DFT results

With r2SCAN meta-GGA, we obtain for BeGeSbP [Cc] a phonon thermal conductivity κph in the direction where it is highest, from the Boltzmann equation with r2SCAN at 300 K of 33.76 W m⁻¹ K⁻¹.